crystal & space group & case & theory & remark & result & experiment \\
\hline
Pd2BaS4 & P2_1/m & point defect I_S (next to 1 S), on 1 of 16 sublattice sites & r2SCAN & - & a 6.790 Å; lattice parameter b 6.882 Å; lattice parameter c 7.245 Å; average distance from the dopant atom to the nearest neighboring atom 2.890 Å; volumetric strain based on volume per atom 2.442 % & - \\
Hf3Zr2C3N2 & Cm & S substituting for C (site 1 of 3), 1 in 9 & r2SCAN & - & a 5.722 Å; lattice parameter b 3.301 Å; lattice parameter c 13.58 Å; average distance from the dopant site to its 6 nearest neighbors 2.524 Å; volumetric strain based on volume per atom 2.694 % & - \\
InGa4Te7 & Pmn21 & - & r2SCAN & - & a 17.24 Å; lattice parameter b 7.033 Å; lattice parameter c 6.887 Å & - \\
rock-salt HgPo & - & - & r2SCAN & - & a 6.247 Å; theoretical density 11.16 g cm⁻³; mean nearest-neighbour (NN) spacing 3.124 Å; mean bond length at the Po site for 6-fold coordination 3.124 Å & a = 6.25 Å (NaCl type, 298 K), density = 11.1 g/cm³ (halite type) \\
Cu3Li12SeBr14 & Cm & - & r2SCAN & - & a 7.047 Å; lattice parameter b 12.21 Å; lattice parameter c 17.06 Å & - \\
AlRuMnTi & F-43m & - & r2SCAN & doubtful & a 6.107 Å & - \\
Sn2Ta2S7Se & P3m1 & point defect P_S (site 1 of 7), on 1 of 28 sublattice sites & r²SCAN+D3(BJ) & - & a 3.530 Å; lattice parameter c 23.84 Å; average distance from the dopant site to its 3 nearest neighbors 2.540 Å; volumetric strain based on volume per atom -0.352 % & - \\
Sn4AlAg3Sr2 & C222 & - & PBEsol & - & a 6.336 Å; lattice parameter b 6.354 Å; lattice parameter c 12.18 Å & - \\
A15 Mo3Si & Pm-3n & point defect In_Mo, on 1 of 24 sublattice sites & r2SCAN & - & a 4.907 Å; average distance from the dopant site to its 14 nearest neighbors 2.887 Å; volumetric strain based on volume per atom 1.345 % & - \\
GeSiO4 & Pc & - & r2SCAN & - & a 5.106 Å; lattice parameter b 7.051 Å; lattice parameter c 5.141 Å; theoretical density 2.959 g cm⁻³; mean nearest-neighbour (NN) spacing 1.658 Å; lattice angle β of the conventional cell 92.78 degrees & - \\
Ga5RhLa & P4/mmm & - & r2SCAN & - & a 4.400 Å; lattice parameter c 7.023 Å & - \\
AlGa3PSb3 & Pmm2 & - & PBEsol & - & a 4.214 Å; lattice parameter b 4.218 Å; lattice parameter c 11.85 Å & - \\
Pd2Al & Pnma & - & r2SCAN & - & a 5.414 Å; lattice parameter b 4.072 Å; lattice parameter c 7.804 Å & - \\
Cd5MgS6 & R3 & point defect Cu_Cd (site 3 of 3), on 1 of 20 sublattice sites & HSE06 & - & a 7.161 Å; lattice parameter c 20.03 Å; average distance from the dopant site to its 4 nearest neighbors 2.358 Å; volumetric strain based on volume per atom -1.196 % & - \\
OsRuSe4 & P2/m & - & r2SCAN & - & a 4.897 Å; lattice parameter b 3.784 Å; lattice parameter c 5.984 Å & - \\
Cu3Ca2Ge & P6_3/mmc & point defect Sn_Ge, on 1 of 6 sublattice sites & r2SCAN & - & a 5.362 Å; lattice parameter c 8.516 Å; average distance from the dopant site to its 6 nearest neighbors 2.707 Å; volumetric strain based on volume per atom 1.605 % & - \\
Al12MoW2Ti & Pmm2 & - & r2SCAN & - & a 3.765 Å; lattice parameter b 8.328 Å; lattice parameter c 7.661 Å & - \\
ordered In0.375Ga0.625As & Pm & - & r2SCAN & - & a 7.165 Å; lattice parameter b 4.118 Å; lattice parameter c 13.67 Å & - \\
Al3In4N7 & I-4m2 & point defect Ti_In (site 1 of 2), 25% Ti doping & r2SCAN & - & a 3.297 Å; lattice parameter c 32.86 Å; average distance from the dopant site to its 4 nearest neighbors 1.973 Å; volumetric strain based on volume per atom -3.018 % & - \\
Fe3MoHf2 & R-3m & point defect Re_Mo, on 1 of 4 sublattice sites & PBEsol & not the ground state & a 5.030 Å; lattice parameter c 11.68 Å; average distance from the dopant site to its 6 nearest neighbors 2.429 Å; volumetric strain based on volume per atom -0.278 % & - \\
Hg4Cd2S3Se3 & Cm & - & r2SCAN & - & a 18.57 Å; lattice parameter b 4.284 Å; lattice parameter c 8.565 Å; theoretical density 6.814 g cm⁻³; mean nearest-neighbour (NN) spacing 2.597 Å; lattice angle β of the conventional cell 103.3 degrees & - \\
MgPb3Sn2S6 & P3m1 & Ag substituting for Pb (site 1 of 3), 1 in 9 & r2SCAN & - & a 4.031 Å; lattice parameter c 20.41 Å; average distance from the dopant site to its 6 nearest neighbors 2.860 Å; volumetric strain based on volume per atom -2.224 % & - \\
AgW5 & Cmmm & - & r2SCAN & - & a 4.553 Å; lattice parameter b 9.329 Å; lattice parameter c 4.571 Å; theoretical density 17.57 g cm⁻³; mean nearest-neighbour (NN) spacing 2.721 Å; shortest interatomic contact 2.677 Å & - \\
Nb4Ta3 & I4/mmm & - & r2SCAN & - & a 3.306 Å; lattice parameter c 23.10 Å & - \\